DFT results

Crystal  System  Functional  Remark  Clamped static relative permittivity perpendicular to the c axis  κ33 (static, fixed strain)
Li/Si co-substituted wurtzite GaN with cation-site fractions of 8.33% Li and 16.7% Si  stress-free, one quasi-random Ga36Si8Li4N48 cell  LDA  not checked against measurements  9.87  10.54
lanthanum-doped wurtzite AlN (16.7% of cation sites)  (0001) film at 0% biaxial strain, one quasi-random Al40La8N48 cell  LDA  not checked against measurements  11.71  13.69
wurtzite AlN with Be on 25% of the cation sites and Sn on 25% of the cation sites  stress-free, one quasi-random Al24Be12Sn12N48 cell  HSE06  -  10.29  11.92
Mg/Zr co-substituted wurtzite GaN with cation-site fractions of 8.33% Mg and 8.33% Zr  (0001) film at -2% biaxial strain, one quasi-random Ga40Mg4Zr4N48 cell  r2SCAN+rVV10  not checked against measurements  9.74  11.70
dysprosium-doped wurtzite AlN (25% of cation sites)  stress-free, one quasi-random Al36Dy12N48 cell  HSE06  -  9.62  12.22
wurtzite AlN with Sc on 25% of the cation sites  (0001) film at 0% biaxial strain, one quasi-random Al36Sc12N48 cell  r2SCAN+rVV10  not checked against measurements  9.03  11.97
Ca/Hf co-substituted wurtzite Al0.75Sc0.25N with cation-site fractions of 4.17% Ca and 4.17% Hf  stress-free, one quasi-random Al32Sc12Hf2Ca2N48 cell  r2SCAN+rVV10  -  9.48  12.87
magnesium-doped wurtzite ZnO (66.7% of cation sites)  (0001) film at -1% biaxial strain, one quasi-random Mg32Zn16O48 cell  r2SCAN+rVV10  not checked against measurements  6.10  7.06
Ga/La co-substituted wurtzite AlN with cation-site fractions of 8.33% Ga and 8.33% La  stress-free, one quasi-random Al40Ga4La4N48 cell  LDA  -  10.16  11.78
hexagonal wurtzite GaN with 2.08% anion-site As doping  stress-free, Ga48N47As cell  r²SCAN  not checked against measurements  9.84  10.92
wurtzite GaN with Mg on 25% of the cation sites and Si on 25% of the cation sites  stress-free, one quasi-random Ga24Mg12Si12N48 cell  LDA  not checked against measurements  9.60  10.48
wurtzite ZnO with Mg on 50% of the cation sites  (0001) film at +3% biaxial strain, one quasi-random Zn24Mg24O48 cell  r2SCAN+rVV10  not checked against measurements  6.94  9.61
Zn/Mo co-substituted wurtzite AlN with cation-site fractions of 6.25% Zn and 2.08% Mo  stress-free, one quasi-random Al44Zn3MoN48 cell  r²SCAN  -  8.41  10.42
wurtzite GaN with Sc on 45.8% of the cation sites  stress-free, one quasi-random Ga26Sc22N48 cell  PBEsol  not checked against measurements  11.59  15.16
wurtzite AlN with Y on 16.7% of the cation sites  (0001) film at -3% biaxial strain, one quasi-random Al40Y8N48 cell  r²SCAN  not checked against measurements  8.95  10.61
yttrium-doped wurtzite Al0.75Sc0.25N (8.33% of cation sites)  (0001) film at +3% biaxial strain, one quasi-random Al32Sc12Y4N48 cell  PBEsol  not checked against measurements  10.77  17.52
Zn/Mo co-substituted wurtzite GaN with cation-site fractions of 6.25% Zn and 2.08% Mo  stress-free, one quasi-random Ga44Zn3MoN48 cell  r2SCAN+rVV10  not checked against measurements  10.28  11.82
erbium-doped wurtzite AlN (41.7% of cation sites)  stress-free, one quasi-random Al28Er20N48 cell  r2SCAN+rVV10  -  10.28  13.23
wurtzite Al0.67Sc0.33N with Be on 18.8% of the cation sites and compensating vacancies on 6.25% of the N sites  stress-free, one quasi-random Al23Sc16Be9N45 cell  PBEsol  -  10.43  17.16
wurtzite Al0.67Sc0.33N with substitutional Mg (8.33% of cations) and substitutional O (8.33% of anions)  stress-free, one quasi-random Al28Sc16Mg4N44O4 cell  r²SCAN  -  9.32  14.18
yttrium-doped wurtzite Ga0.75Sc0.25N (8.33% of cation sites)  stress-free, one quasi-random Ga32Sc12Y4N48 cell  LDA  not checked against measurements  11.23  14.46
scandium-doped wurtzite GaN (50% of cation sites)  (0001) film at -2% biaxial strain, one quasi-random Ga24Sc24N48 cell  r2SCAN+rVV10  not checked against measurements  10.78  13.51
gallium-doped wurtzite Al0.75Sc0.25N (33.3% of cation sites)  stress-free, one quasi-random Al20Ga16Sc12N48 cell  r²SCAN  -  9.69  12.08
wurtzite GaN with Mg on 8.33% of the cation sites and Ti on 8.33% of the cation sites  stress-free, one quasi-random Ga40Mg4Ti4N48 cell  LDA  not checked against measurements  10.49  12.24
Ca/Hf co-substituted wurtzite AlN with cation-site fractions of 8.33% Ca and 8.33% Hf  (0001) film at -1% biaxial strain, one quasi-random Al40Ca4Hf4N48 cell  PBEsol  not checked against measurements  9.15  11.42
Mg/Ti co-substituted wurtzite AlN with cation-site fractions of 8.33% Mg and 8.33% Ti  (0001) film at +3% biaxial strain, one quasi-random Al40Mg4Ti4N48 cell  r2SCAN+rVV10  not checked against measurements  9.15  12.21
Zn/Ta co-substituted wurtzite AlN with cation-site fractions of 4.17% Zn and 2.08% Ta  stress-free, one quasi-random Al45Zn2TaN48 cell  r²SCAN  -  8.11  9.71
Li/Hf co-substituted wurtzite GaN with cation-site fractions of 4.17% Li and 8.33% Hf  stress-free, one quasi-random Ga42Hf4Li2N48 cell  r²SCAN  not checked against measurements  10.04  11.47
Ca/Ta co-substituted wurtzite GaN with cation-site fractions of 16.7% Ca and 8.33% Ta  stress-free, one quasi-random Ga36Ca8Ta4N48 cell  r²SCAN  not checked against measurements  11.06  12.61
Li/Ta co-substituted wurtzite GaN with cation-site fractions of 8.33% Li and 8.33% Ta  stress-free, one quasi-random Ga40Li4Ta4N48 cell  r²SCAN  not checked against measurements  10.79  15.10
neodymium-doped wurtzite AlN (4.17% of cation sites)  stress-free, one quasi-random Al46Nd2N48 cell  PBEsol  -  8.87  10.54
w-GaN  (0001) film at +1% biaxial strain  LDA  not checked against measurements  10.01  10.83